First-principles data

When tetragonal CsBiTe4 [P4/nbm] is calculated with r²SCAN+rVV10, the energy of formation is -0.45 eV/atom.